Calculated properties

gaseous VI / PBE0-D3(BJ) / energy of the broken-symmetry triplet relative to the quintet: 84.8 kJ/mol
OH-terminated amorphous TiO2 (4.1 OH nm⁻²), reaction O-H* + Hf(NMe2)4 → O-Hf(NMe2)3* + HNMe2 (Hf(NMe2)4 = tetrakis(dimethylamido)hafnium) at a full inhibitor layer of bis(dimethylamino)dimethylsilane (bound by SiMe2(NMe2)2 + H* → SiC4H12N* + C2H7N; 2.0 per nm²), less one molecule per cell,, 1.46 nm² supercell, gas pressure 10 Pa / transition-state theory on rev-vdW-DF2//r2SCAN+rVV10 (remark: not checked against measurements; an unconfirmed saddle; one patch of a glass that a learned potential made; with estimated vibrations) / Arrhenius activation energy E_a with the adsorbed state as initial state, T = 250 °C: 0.73 eV / log10(k/s⁻¹) from the adsorbed state at 250 °C: 6.1 / log10 of the back-reaction rate constant in s⁻¹ at 250 °C: 6.3 / log10 of the reaction probability per surface collision at 250 °C: -2.3
amorphous gallium zinc oxide (Ga:Zn = 5:1 in atomic ratio) with interstitial hydrogen, 174-atom supercell, sample 6 / HSE06 (relaxed in HSE06) + transition-state theory with r2SCAN prefactors (remark: a learned potential made the glass; the activation energy is too high, to judge by measurements) / activation energy for defect diffusion (charge +1, 100–400 °C): 1.87 eV / log10 of the Arrhenius prefactor of the diffusivity in cm²/s for charge +1 between 100 and 400 °C: -0.1
polar orthorhombic (Pca21) HfO2 with Ba on 3.12% of the cation sites and compensating vacancies on 1.56% of the O sites, (111) epitaxial film, biaxial strain of +2%, alloy modelled by one Hf31BaO63 SQS, spatially uniform switching where the spacer layers turn polar and the polar layers turn into spacers / HSE06 on r2SCAN+rVV10 geometries / calculated bandgap (at the transition state): 5.7 eV
reaction Mo((CH3)3CN)2(N(CH3)2)2* + H* → Mo((CH3)3CN)2(N(CH3)2)* + HN(CH3)2* on Mo(110) precovered with 4.6 H per nm², in-plane cell area 1.75 nm² / harmonic transition-state theory on RPBE//rev-vdW-DF2 (remark: the barrier may be too low, as DFT didn't follow the whole path; DFT didn't follow the whole path; may be too fast, as any rise to the separated fragments isn't counted) / log10 of the forward rate constant in site⁻¹ s⁻¹ at 200 °C and unit coverages: -1.9 / log10 of the forward rate constant in site⁻¹ s⁻¹ at 300 °C and unit coverages: 0.8 / log10 of the forward rate constant in site⁻¹ s⁻¹ at 400 °C and unit coverages: 2.8
NaCl-type YBi / r2SCAN meta-GGA (remark: without dispersion, so weakly bound layers or chains may lie too far apart) / cell parameter a: 6.323 Å; vs observed: a = 6.256 Å (NaCl type)
adsorbate-free Rh(111), O atom (in C2CoNO3; bonded to C; one of 2 alike) of reacted Co(CO)3(NO) (split into C2CoNO3 (on Rh) and CO (on Rh)), at a coverage of 1.01/nm² / RPBE ΔSCF on r2SCAN+rVV10 geometries (remark: its lab check passed, but had no case like this; other products may be lower) / O 1s core-level binding energy relative to E_F (calibrated against one experimental peak): 531.11 eV
ScBr3* → ScBr2* + Br* on Al/Sc-terminated Al3Sc(111) / rev-vdW-DF2 (remark: this method missed its lab check) / activation barrier relative to the adsorbed reactant: 0.79 eV / apparent activation energy relative to the gas-phase reactant: -2.42 eV
amorphous In2O3, O atom (bonded to 4 In; 2.59 Å from the defect) at an O vacancy holding two H (charge +2; as one H on metal and a hydroxyl; the missing O was bonded to 4 In; nearest metals In at 2.0 Å, In at 2.3 Å, In at 2.4 Å, In at 3.0 Å and In at 3.7 Å) / LAK on r2SCAN geometries (remark: such values missed their lab check; a learned potential made the glass) / ¹⁷O C_Q: -2.93 MHz
InGaZnO4 (P2/m, no. 10), zinc-on-gallium antisite next to a hydrogen interstitial defect, Ga and Zn ordered in rows, charge +1, spin 1/2, about C1 symmetry, nucleus: H with 1 O at 0.97 Å, part of the defect, 3.55 Å from the atom with the most spin / r2SCAN on HSE06 geometries / isotropic ¹H HFCC a_iso: -0.12 MHz / ¹H anisotropic hyperfine constant b (A∥ = a + 2b): 0.91 MHz / integrated spin magnetization in the atom's Voronoi volume: 0.000 electrons
Cl-passivated Si(100)-2×1 with each dimer atom bonded to one Cl, reaction SiH3Cl → SiH3* + Cl* (opening one of the surface's Si-Si bonds), 1.18 nm² supercell, gas pressure 10 Pa / transition-state theory on HSE06-D3(BJ)//r2SCAN+rVV10 (remark: r2SCAN+rVV10 missed its lab check on sticking probabilities; the product can fall back, so it assumes a further step that takes 1 s; with estimated vibrations) / log10 of the net turnover frequency in s⁻¹ at 150 °C, neglecting competing reactions: -31.6 / log10 of the net turnover frequency in s⁻¹ at 250 °C, neglecting competing reactions: -27.7 / log10 of the net turnover frequency in s⁻¹ at 350 °C, neglecting competing reactions: -25.3 / log10 of the net turnover frequency in s⁻¹ at 450 °C, neglecting competing reactions: -23.6
Ni(PF3)2* on the Ni-terminated δ-Ni2Si(100) surface (axes b < a < c) / rev-vdW-DF2 (remark: some starts fell apart, so it may be short-lived) / net QTAIM charge on the adsorbate: -0.26 e / adsorption-induced work function change at a coverage of one adsorbate per 1.05 nm²: 0.36 eV / harmonic ν_max of the adsorbate: 843 cm^-1
OH-terminated amorphous SiO2 (4.1 OH nm⁻²), reaction O-H* + ZnEt2 → O-ZnEt* + C2H6 (ZnEt2 = diethylzinc) at a full inhibitor layer of (dimethylamino)trimethylsilane (bound by SiMe3(NMe2) + H* → SiC3H9* + C2H7N; 2.8 per nm²), A = 1.45 nm² per cell / ωB97M-V//r2SCAN+rVV10 (remark: not checked against measurements; one patch of a glass that a learned potential made; the slab has a lower form) / TS energy relative to separated reactants: 0.46 eV / E_a from the adsorbed state: 1.09 eV / energy of the adsorbed products relative to the separated reactants: -1.56 eV / reaction energy between isolated reactants and isolated products: -1.26 eV
single gas-phase pair of neutral Se and Ru atoms, lowest electronic state found, head-on collision, vs. center-of-mass energy / scalar-relativistic MP2 (remark: not checked against measurements) / apsis of the collision at 30 eV: 1.341 Å / apsis of the collision at 100 eV: 1.109 Å / apsis of the collision at 300 eV: 0.877 Å / apsis of the collision at 1000 eV: 0.632 Å / apsis of the collision at 3000 eV: 0.4569 Å
amorphous SiBCN containing 8 atomic percent hydrogen (modeled as Si28B24N54C8H10), reaction Si-N + H2O → Si-OH + H-N of one molecule with one Si-N bond, local environment of one bond selected as typical: 1.71 Å long, 3 N and 1 C on the attacked Si, 1 H and 2 Si on the outgoing N, whose other bonds lie at 114° and 128° to it / transition-state theory on r2SCAN+rVV10 (remark: not checked against measurements; the glass is a bond-switching model; this glass's gap and easiest reactions may be those of defects; may be several orders of magnitude too high; the attacked bond doesn't fully break; no tunnelling or back reaction) / log10(k/s⁻¹) at 25 °C, with the molecule already next to the bond: -24.5 / reaction rate per bond at 25 °C in equilibrium with a gas reservoir at 1 bar (log10 of the value in s⁻¹): -24.5
amorphous indium zinc oxide (In:Zn = 1:3 in atomic ratio) with interstitial oxygen, at a site where it rests at charge 0 as a peroxide ion, with O bonded to Zn at 1.94 Å, In at 2.17 Å, and O bonded to Zn at 1.98 Å, In at 2.24 Å, In at 2.63 Å / r2SCAN meta-GGA (remark: a learned potential made the glass; not checked against measurements, and a related check on crystals missed; a single hole may be bound too weakly; one site in one model; includes a lasting rearrangement of the glass) / E_CBM - E(−1/−2): 0.82 eV / E(−1/−2) - E_VBM: 0.19 eV
the reaction C2H5* → CH3CH* + H* on Ru(10-11) / rev-vdW-DF2 (remark: not checked against measurements) / reaction energy for separately adsorbed reactants and products: -0.51 eV
the aqueous oxidation of the Si-Si bond of SiF3-SiH3 (a cluster model of silicon) by H2O2, 3 further explicit waters, etchant at 1 mol/L, multistep oxidation / r2SCAN-D4/SMD//B3LYP-D4 (remark: this method missed its lab check; in ωB97M-V/SMD it lies below a neighboring minimum, so is no barrier from that side) / relative free energy of the second transition structure (H transfer) at 25 °C, with the sum of the isolated reactants set to zero: 17.3 kJ mol⁻¹
gas-phase reaction Zr(NEt2)(OMe)3 → ZrH(OMe)3 + EtN=CHMe / CCSD(T)//PBE0-D3(BJ) (remark: not checked against measurements; the saddle lies below the separated products) / enthalpy of activation at 298 K (one step): 155.4 kJ mol⁻¹
monoclinic HfO2, carbon interstitial defect, spin magnetic moments of 0 and 1 μB in charge states +2 and +1, respectively / r2SCAN meta-GGA / ΔQ in the one-dimensional configuration coordinate diagram (+2/+1): 2.63 amu^½ Å / maximum ionic displacement between the +2 and +1 charge states: 0.17 Å
beta-Si3N4 (P63/m, no. 176), germanium on the nitrogen site, N site with Si coordination number 3 and average bond distance 1.73 Å, supercell moment 1 μB for charge +2, 0 μB for charge +1 / r2SCAN meta-GGA (remark: one charge is never the lowest (negative U); one charge would lose its carrier to a band; from an extrapolated curve; such values missed their lab check) / Franck–Condon energy E_FC in final charge state +2, from the ground-state geometry of initial charge state +1: 0.61 eV / Huang–Rhys factor S for relaxation in charge state +2 from the geometry of charge state +1: 9.7
Cu at the Rh(111)/TiN(111) coincidence interface with N-terminated TiN, A = 1.00 nm² per solute, coincidence lattice of 16:13 surface meshes, azimuthal rotation 13.9°, TiN strained by -0.4% and -0.4% / RPBE (remark: not checked against measurements; an idealized interface, with no sites tried inside the TiN) / segregation energy at the most stable site, relative to a substitutional site in bulk Rh (negative = favorable segregation): -0.46 eV
CH3CH(CH3)NC(CH3)NC(CH2)CH2* → CH3CH(CH2)NC(CH3)NC(CH2)CH2* + H* on Cu(111) / harmonic transition-state theory on optB88-vdW//rev-vdW-DF2 (remark: the same calculation in rev-vdW-DF2 missed its lab check on barriers) / log10 of the rate constant of the forward reaction in s⁻¹ at 200 °C: -1.5 / log10 of the rate constant of the forward reaction in s⁻¹ at 300 °C: 1.0 / log10 of the rate constant of the forward reaction in s⁻¹ at 400 °C: 2.7 / log10(k_rev/s⁻¹) at 300 °C, per site at unit coverages: 7.1
amorphous Al2O3 on single-layer WSe2, O atom (bonded to 1 H at 0.97 Å and 2 Al at 1.84 to 1.96 Å; 1.3 Å into the amorphous Al2O3 from the interface) in a stack / r2SCAN ΔSCF on HSE06+D3(BJ) geometries (remark: atoms' shifts narrowly missed their lab check; one small model of the interface) / O 1s core-electron binding energy shift (ΔCEBE), with the a-Al2O3 interior average set to zero: 1.41 eV